First-principles data

When a Ga atom (bonded to 4 O at 1.81 to 1.90 Å) in a-InGaZnO4 (low density, 4.75 g/cc) (sample 7, generated by quenching, no defect introduced) is calculated with r2SCAN with semicore states (remark: such values missed their lab check; a learned potential made the glass), the NQCC C_Q for Ga-71 is 29.3 MHz.